Calculated properties

formula, system, functional, remark, result
amorphous ternary oxide containing indium and zinc in a mole ratio of 1 to 5, "Zn atom (bonded to 4 O at 1.92 to 2.06 Å) (the higher in coupling of 2 such), defect-free, melt-quenched sample 1", HSE06 on r²SCAN geometries, such values missed their lab check; a learned potential made the glass, ⁶⁷Zn quadrupole coupling C_Q (eQV_zz/h) 26.8 MHz
amorphous In-Ga-Zn-O (In:Ga:Zn = 1:3:2), "Zn atom (bonded to 4 O; 3.93 Å from the defect) at an O vacancy holding one H (charge +1; as H on metal; the missing O was bonded to 3 Ga and 1 Zn; nearest metals Ga at 1.8 Å, Ga at 2.2 Å, Ga at 2.3 Å, Zn at 2.3 Å and Ga at 2.9 Å)", LAK on r²SCAN geometries, such values missed their lab check; a learned potential made the glass, ⁶⁷Zn quadrupole coupling C_Q (eQV_zz/h) 24.8 MHz
amorphous In-Ga-Zn-O (In:Ga:Zn = 1:1:2), "Zn atom (bonded to 4 O; 3.92 Å from the defect) at an O vacancy holding one H (charge +1; as H on metal; the missing O was bonded to 1 In, 1 Ga and 1 Zn; nearest metals Ga at 1.6 Å, In at 2.1 Å, Zn at 2.4 Å, Zn at 3.2 Å and Zn at 3.3 Å)", HSE06 on r²SCAN geometries, "such values missed their lab check; a learned potential made the glass; the sign means little, as η is near 1", ⁶⁷Zn quadrupole coupling C_Q (eQV_zz/h) -10.9 MHz
amorphous ternary oxide containing indium and zinc in a mole ratio of 1 to 3, "Zn atom (bonded to 4 O; 3.60 Å from the defect) at interstitial H (charge -1; as H on metal; nearest metals Zn at 1.7 Å, Zn at 1.7 Å, Zn at 2.6 Å, Zn at 2.6 Å and Zn at 2.7 Å)", DFT-r2SCAN, such values missed their lab check; a learned potential made the glass; usually not the lowest form at this charge, ⁶⁷Zn quadrupole coupling C_Q (eQV_zz/h) -12.7 MHz; EFG asymmetry parameter η 0.75
amorphous In-Ga-Zn-O (In:Ga:Zn = 1:1:4), "Zn atom (bonded to 4 O; 3.37 Å from the defect) at interstitial H (charge -1; as H on metal; nearest metals Zn at 1.7 Å, Zn at 1.7 Å, In at 2.8 Å, Ga at 3.0 Å and Zn at 3.4 Å)", DFT-r2SCAN, "such values missed their lab check; a learned potential made the glass; usually not the lowest form at this charge; the sign means little, as η is near 1", ⁶⁷Zn quadrupole coupling C_Q (eQV_zz/h) 14.5 MHz; EFG asymmetry parameter η 0.90
amorphous ternary oxide containing indium and zinc in a mole ratio of 1 to 1, "Zn atom (bonded to 4 O; 3.98 Å from the defect) at an O vacancy (charge 0; the missing O was bonded to 4 In; nearest metals In at 1.7 Å, In at 2.2 Å, In at 2.3 Å, In at 2.6 Å and Zn at 3.1 Å)", LAK on r²SCAN geometries, such values missed their lab check; a learned potential made the glass; includes a lasting rearrangement of the glass, ⁶⁷Zn quadrupole coupling C_Q (eQV_zz/h) 19.1 MHz
amorphous-phase InGaZnO4, "Zn atom (bonded to 4 O at 1.89 to 2.05 Å), defect-free, melt-quenched sample 3", r²SCAN with semicore states, such values missed their lab check; a learned potential made the glass, ⁶⁷Zn quadrupole coupling C_Q (eQV_zz/h) 17.8 MHz
amorphous ternary oxide containing gallium and zinc in a mole ratio of 1 to 5, "Zn atom (bonded to 5 O at 1.93 to 2.34 Å), defect-free, melt-quenched sample 2", HSE06 on r²SCAN geometries, such values missed their lab check; a learned potential made the glass, ⁶⁷Zn quadrupole coupling C_Q (eQV_zz/h) -31.9 MHz